Crystal, Symmetry, Case, Functional, Remark, Result
S on an Al site at the Al-terminated θ-CuAl2(001)/N-terminated WC-type TaN(0001) coincidence interface, -, "1 solute per 1.08 nm², 3:15 surface unit cell match, twist angle 15°, TaN strain 0.1% and -3.7%", GGA-PBEsol, "not checked against measurements; an idealized interface, with no sites tried inside the TaN; the solute relaxes over 1 Å off that site", segregation energy from a substitutional site in bulk CuAl2 (negative if bound) (most stable site) -1.11 eV
4H-silicon carbide, -, "complex of beryllium replacing silicon and interstitial oxygen (Be_Si–O_i), 4H polytype, charge -1, spin 1/2, on the quasi-cubic site of Si, about Cs symmetry, nucleus: O with 1 C at 1.36 Å, 1 Si at 1.67 Å and 1 Be at 1.78 Å, part of the defect, 1.36 Å from the atom with the most spin", PBEsol on HSE06 geometries, -, isotropic ¹⁷O hyperfine coupling a -8.70 MHz; axial ¹⁷O hyperfine coupling b (A∥ = a + 2b) -16.0 MHz; quadrupole coupling eQVzz/h of ¹⁷O 7.90 MHz; net spin on the atom (in its Voronoi cell) 0.085 electrons
SiO2/Si0.5Ge0.5(001) interface with the Si0.5Ge0.5 strained to Si, -, "Si dangling bond (backed by two Si and one Ge, a centre of the Pb family) near the interface, 0.9 Å into the Si0.5Ge0.5 from interface 1, total charge 0, reaction: Si-H → bare Si + H in a nearby bond", HSE06 + transition-state theory with a kT/h prefactor, "one path at one site in one model; more than one step, with one saddle converged; this method missed its lab check", log10 of the zero-point-corrected forward rate per second (at 125 °C) -18.8; log10 of the zero-point-corrected forward rate per second (at 400 °C) -5.6
iridium oxide, "P42/mnm, No. 136", chromium interstitial migration, PBEsol on r2SCAN geometries, not checked against measurements, migration barrier (along [001]) 0.45 eV; migration barrier (in all three dimensions) 1.99 eV; solution energy at the highest saddle (against bulk Cr) 1.73 eV
zircon-type hafnium silicate, -, "copper replacing hafnium (Cu_Hf), spin magnetic moments of 3 and 2 μB in charge states 0 and -1, respectively", HSE, "the same atoms are lower as another defect; the spin is unsure; such barriers missed their lab check, and real ones can be far lower", Marcus capture barrier (hole capture at charge -1) 0.00 eV
zinc-blende SiGe, F-43m, "Re on Si's site, an ordered alloy, charge 0, spin 1/2, about D2d symmetry, nucleus: Si with 4 Ge at 2.40 to 2.41 Å, 3.93 Å from the atom with the most spin, mean of 8 alike", r2SCAN on HSE06 geometries, the isotropic part lacks core polarization, isotropic ²⁹Si hyperfine coupling a -26.5 MHz; axial ²⁹Si hyperfine coupling b (A∥ = a + 2b) -2.67 MHz
a free-standing (100) film of 8 cation layers cut from tetragonal (P42/nmc) Hf0.5Zr0.5O2, -, "indexed on a 3.6 × 3.6 × 5.2 Å cell, Hf and Zr in alternate planes, with 1 × (O replaced by 2 Cl) on each face per 37 Å² cell", r2SCAN on r2SCAN+rVV10 geometries, not checked against measurements, "surface energy (mean of both faces, relative to the crystal and free HCl and H2O at 0 K) 0.51 J/m2; energy relative to the bulk monoclinic (P21/c) phase and free HCl and H2O at 0 K 260.7 meV per cation; energy of the crystal that it was cut from relative to the bulk monoclinic (P21/c) phase 113.7 meV per cation; magnitude of the difference between its faces' vacuum levels 0.00 eV"
bare monoclinic HfO2(-111), -, "one impact of a neutral 25 eV F atom, incident along the normal, on a line that passes 0.80 Å from O 1.2 Å below the top and 1.59 Å from Hf 1.2 Å below the top, slab at 0 K, depths below the host's highest atom, negative above it", r2SCAN molecular dynamics, "one trajectory, not a mean", kinetic energy of the projectile (at 22.1 fs) 8.52 eV; kinetic energy of the projectile (at 29.5 fs) 8.68 eV; kinetic energy of the projectile (at 52 fs) 0.89 eV; kinetic energy of the projectile (at 120.3 fs) 0.63 eV; kinetic energy of the projectile (at 194.5 fs) 0.29 eV; kinetic energy of the projectile (at 276.8 fs) 0.47 eV
dimerized Si(100)-(2×1) with one terminal Si-Cl bond per dimer atom, -, "etch step (*Si)2(*SiCl)CCl → the surface without it + CCl2(g) (CCl2 leaving, with its neighbour's Cl; C in place of the reacting Si atom), computational cell spanning 1.18 nm² in the surface plane", rev-vdW-DF2//r2SCAN+rVV10, r2SCAN+rVV10 missed its lab check on barriers; a spin crossing wasn't calculated; for the first to leave a perfect terrace; other bonds change too; the products lie above the transition state; the saddle covers only part of the step, "overall barrier (largest rise from any state to a later one, desorption included) 6.85 eV"
diffusion of the interstitial N along the coincidence interface of RuAl(110) with Ti-terminated TiN(111), -, "lattices matched 13:21 by surface cells, in-plane rotation 11.3°, TiN lattice strained to fit by 1.7% and -1.2%", r²SCAN, this method missed its lab check; an idealized interface, "migration barrier (along [001]) 2.31 eV; migration barrier (along [1-10]) 2.31 eV; migration barrier in the easiest direction minus the bulk's 0.34 eV; migration barrier in the easiest direction minus the bulk's, plus the segregation energy -1.96 eV"
nickel monoaluminide, "Pm-3m, No. 221", "Hf randomly substituted for Al, 24% of Al sites, equivalent to 11.8 per 100 total lattice sites, no thermal vibrations, isotropic average", PBEsol + Kubo-Greenwood, not fully relaxed, residual resistivity 75.0 μΩ cm; residual resistivity per defect concentration 6.4 μΩ cm per % of sites
beta-gallium(III) oxide, -, "strontium replacing gallium (Sr_Ga), charge +1, spin 1, on the Ga site with 6 O at a mean 2.00 Å, about Cs symmetry, nucleus: O with 2 Ga at 1.89 to 2.07 Å and 1 Sr at 2.39 Å, with the most spin, mean of 2 alike", HSE, "a lower, rearranged state exists", principal ¹⁷O hyperfine value (smallest in size) 3.12 MHz; principal ¹⁷O hyperfine value (middle in size) 3.91 MHz; principal ¹⁷O hyperfine value (largest in size) -141 MHz; core-polarization part of the isotropic ¹⁷O hyperfine coupling 41.1 MHz